Formula & System & Functional & Remark & Result \\
\hline
AlN & Mg substituting for Al paired with Ca substituting for Al, charge 0, spin 1, about Cs symmetry, nucleus: Mg with 4 N at 2.00 to 2.06 Å, part of the defect, 3.3 Å from the atom with the most spin & PBEsol on HSE06 geometries & the ground state is unsure; the isotropic part lacks core polarization & isotropic ²⁵Mg hyperfine coupling a 1.74 MHz; axial ²⁵Mg hyperfine coupling b (A∥ = a + 2b) -0.16 MHz \\
a regular Si-N bond near the interface of nitrided SiO2 on Si(001) & 1.5 Å into the amorphous SiO2 from interface 1, total charge 0, reaction: Si-N + NH3 → Si-NH2 + H-N & RPBE & one path at one site in one model; the bonds that change differ from those named; not checked against measurements & energy of the initial state relative to the neutral site alone and NH3 in the gas 2.24 eV; energy of the transition state relative to the neutral site alone and NH3 in the gas 2.99 eV; energy of the final state relative to the neutral site alone and NH3 in the gas 2.69 eV \\